Calculated properties

Within optB88-vdW//r²SCAN+rVV10, the reaction [C4H7O2]* + MoCl5 → Cl* + [C4H7O2]MoCl4 at a full inhibitor layer of butanoic acid (bound by nPrCOOH + NH2* → C4H7O2* + NH3; 4.3 per nm²) on amorphous Si3N4 with 4.3 NH2 and 4.3 NH per nm² (1.16 nm² cell) (remark: not checked against measurements; a structure isn't fully relaxed; from a constrained structure, not a true saddle; its edge-sharing tetrahedra may be unusually reactive; its electronic state is in doubt; one patch of a glass that a learned potential made; other bonds change too; the slab has a lower form) is found to have an activation barrier relative to the adsorbed state of 4.42 eV.
The reaction O-H* + SiMe3(OMe) + NH3 → O-SiMe3* + MeOH + NH3 (first ligand exchange) on hydroxylated α-cristobalite SiO2(101) with 4.9 single silanols per nm² (1.63 nm² cell) was studied in ωB97M-V//r²SCAN+rVV10 (remark: r2SCAN+rVV10 missed its lab check on barriers; a higher saddle may lie on the way; a lower path may exist; the saddle covers only a later part of the step), where its Ea from the adsorbed state equals 1.29 eV, its ETS relative to separated reactants equals -0.17 eV and its reverse barrier from the adsorbed products equals 1.25 eV.
Within rev-vdW-DF2//r²SCAN+rVV10, the reaction In(CH3)3(g) → In(CH3)2* + CH3* (dissociative adsorption) at the two atoms of one dimer (bare As and bare As) on clean GaAs(001)-β2(2×4) (the dimer is a top one, 2.55 nm² cell) (remark: r2SCAN+rVV10 missed its lab check on barriers) is found to have an Ea from the adsorbed state of 1.12 eV, an ETS relative to separated reactants of 0.54 eV, a reverse barrier of 1.78 eV and an Ea,overall (largest energy increase from any state to a later one) of 1.12 eV.
Within r²SCAN+rVV10, the etch step (*Si)2(*SiCl)GeCl + Cl2(g) → (*Si)2GeCl2 + *SiCl2 (Cl2 breaking the Ge-Si dimer bond; Ge in place of the reacting Si atom) on Si(100) 2×1 with both atoms of every dimer bearing one Cl (1.18 nm² cell) (remark: this method missed its lab check on barriers; a lower path may exist; its electronic state is in doubt) is found to have an Ea from the adsorbed state of 1.30 eV, a transition state energy with respect to the separated reactants of 1.13 eV, a reverse barrier of 2.48 eV and an Ea,overall (largest rise from any state to a later one) of 1.30 eV.
The reaction H(g) + CH3* → CH2* + H2(g) (abstraction by a radical) at a surface C atom at a step's edge on stepped 4H-SiC(0001) surface with bilayer steps, H-terminated except at the reaction site (a neighbouring C bears H, 2.62 nm² cell) was studied in RPBE//r²SCAN+rVV10 (remark: r2SCAN+rVV10 missed its lab check on barriers), where its Ea from the adsorbed state equals 0.16 eV, its ETS relative to separated reactants equals 0.24 eV, its reverse barrier from the adsorbed products equals 0.76 eV and its energetic span δE, max(Ej − Ei) with state j after state i, desorption included equals 0.24 eV.
Within r²SCAN on r²SCAN+rVV10 geometries, the reaction Si-O + HF → Si-F + H-O of one molecule with one Si-O bond in amorphous Al2SiO5 (at one 1.7 Å bond picked as typical, with the attacked Si bonded to 4 O, and the leaving O to 2 Si and 1 Al at angles of 92° and 139° to the bond) (remark: barely checked against measurements; a learned potential made the glass; other bonds change too; probably about 0.2 eV too low, to judge by coupled cluster on molecules; the search is unsure in glasses with a metal; includes the molecule's move from another atom, where it may react more easily) is found to have an activation energy Ea from the lowest-energy pre-reaction state at the bond of 1.39 eV.
The reaction MoF6 → MoF5* + F* on bare (100) face of copper (1.01 nm² cell) was studied in rev-vdW-DF2//r²SCAN+rVV10 (remark: r2SCAN+rVV10 missed its lab check on barriers), where its activation barrier relative to the adsorbed state equals 1.12 eV and its ETS relative to the separated reactants equals -0.01 eV.
Within RPBE//r²SCAN+rVV10, the etch step *AlF + HCl(g) → *AlF-Cl + H (on 1 N) (HCl splitting its H-Cl bond) on AlN(10-10), with one F on each top Al and one H on each top N (0.93 nm² cell) (remark: not checked against measurements; a higher saddle may lie on the way) is found to have an Ea (from the adsorbed state) of 2.54 eV, a TS energy relative to isolated reactants of 2.54 eV and a reverse barrier of 1.18 eV.
The reaction C4H12NOSi* + H2O → C4H13NOSi + OH* at a full inhibitor layer of bis(dimethylamino)dimethylsilane (bound by SiMe2(NMe2)2 + H* → SiC4H12N* + C2H7N; 1.7 per nm²) on amorphous HfO2 with 6.7 OH per nm² (1.19 nm² cell) was studied in rev-vdW-DF2//r²SCAN+rVV10 (remark: r2SCAN+rVV10 missed its lab check on layers' densities and losses; one patch of a glass that a learned potential made), where its activation barrier relative to the adsorbed state equals 0.56 eV, its ETS relative to the separated reactants equals -0.01 eV, its adsorbed-product state energy with respect to the isolated reactants equals -0.01 eV, its energy of the separated products relative to the separated reactants equals 0.94 eV and its ΔE_des (gaseous product) equals 0.95 eV.
The etch step (*Ge)GeCl3 → *GeCl + GeCl2(g) (GeCl2 leaving; once the site has reacted with 2 HCl) on Ge(100) 2×1 with both atoms of every dimer bearing one Cl (1.28 nm² cell) was studied in r²SCAN+rVV10 (remark: this method missed its lab check on barriers; includes the strain of a crowded layer), where its reaction barrier equals 0.99 eV and its reverse barrier from the adsorbed products equals 0.77 eV.
Within HSE06-D3(BJ)//r²SCAN+rVV10, the reaction Ge2H6 → Ge2H5* + H* (with the H going to the surface's N or O, opening one of the surface's Si-N bonds) on a-Si2N2O with NH2, OH and NH surface densities of 1.7, 3.4 and 3.4 nm⁻² (1.18 nm² cell) (remark: r2SCAN+rVV10 missed its lab check on barriers; an unconfirmed saddle; its edge-sharing tetrahedra may be unusually reactive; one patch of a glass that a learned potential made; the saddle may be that of another motion; the slab has a lower form) is found to have an activation barrier relative to the adsorbed state of 1.62 eV and an ETS relative to the separated reactants of 1.02 eV.
Within rev-vdW-DF2//r²SCAN+rVV10, the reaction SiH2* → Si* + H2(g) (elimination from an adsorbed fragment; the group's H leaves with one of its own H atoms) bridging neighbouring atoms of two dimers in one row (Ge and Ge) on otherwise H-terminated 1 ML Ge on Si(001)-(2×1) (2.36 nm² cell) (remark: not checked against measurements) is found to have an energy barrier of 1.86 eV and a reverse barrier from the adsorbed products of 0.88 eV.
Within ωB97M-V//r²SCAN+rVV10, the etch step *TiF2 + *O + HF(g) + HF(g) → *TiF2-F + *O-H + HF(g) (HF splitting its H-F bond over TiF2 and O, with a second HF as the proton's relay) on fluorinated rutile TiO2(110) (5.2 terminal F/nm², 5.2 bridging F/nm²) (at a site where one Ti atom starts bonded to O at 1.86, O at 1.90, O at 1.90, O at 2.02, F at 1.97, F at 1.97 Å, 1.15 nm² cell) (remark: not checked against measurements; sensitive to the slab's thickness; the surface is metastable, as it has a lower form) is found to have an Ea from the adsorbed state of 1.31 eV, a transition state energy with respect to the separated reactants of 0.73 eV and a reverse barrier from the adsorbed products of 0.51 eV.
The ligand transfer O* + SO2Cl2 → O-SO2Cl* + Cl*, which hands Cl to a top Ga atom (originally bonded to 3 O) on bare (010) surface of β-Ga2O3 (1.37 nm² cell) was studied in HSE06-D3(BJ)//r²SCAN+rVV10 (remark: not checked against measurements; the surface is metastable, as it has a lower form), where its Ea from the adsorbed state equals 0.49 eV, its transition state energy with respect to the separated reactants equals -0.56 eV, its reverse barrier equals 3.45 eV and its Ea,overall (largest rise from any state to a later one) equals 0.49 eV.
The reaction In(CH3)3(g) + NH2* → NH(In(CH3)2)* + CH4(g) (exchange with a surface group; the two bonds swap partners) at a surface Ga atom on otherwise adsorbate-free GaN(10-10) surface (a neighbouring N bears H, 1.32 nm² cell) was studied in rev-vdW-DF2//r²SCAN+rVV10 (remark: not checked against measurements; a lower path may exist; other bonds change too), where its Ea from the start of the path equals 2.01 eV, its ETS relative to separated reactants equals 0.25 eV and its reverse barrier from the adsorbed products equals 2.46 eV.
Within rev-vdW-DF2//r²SCAN+rVV10, the reaction Ru(tmm)(CO)3 → Ru(tmm)(CO)2* + CO* (Ru(tmm)(CO)3 = tricarbonyl(trimethylenemethane)ruthenium) at a full inhibitor layer of pivalic acid (bound by tBuCOOH → C5H9O2* + ½ H2; 3.9 per nm²) on pristine (100) surface of TiN (1.78 nm² cell) (remark: not checked against measurements; from a constrained structure, not a true saddle; its electronic state is in doubt; the reference layer relaxed to a lower form) is found to have an activation barrier relative to the adsorbed state of 6.19 eV.
Within PBE0-D3(BJ) on r²SCAN+rVV10 geometries, the reaction P-O + H2O → P-OH + H-O of one molecule with one P-O bond in amorphous Si28B6P4O75 (BPSG, 3 B : 2 P : 14 Si) (mean over 3 typical bonds) (remark: barely checked against measurements; the glass is a bond-switching model; probably about 0.2 eV too low, to judge by coupled cluster on molecules; the H passes by way of another atom; includes the molecule's move from another atom, where it may react more easily; at some sites a higher saddle may lie on the way) is found to have an activation energy Ea from the lowest-energy pre-reaction state at the bond of 1.97 eV.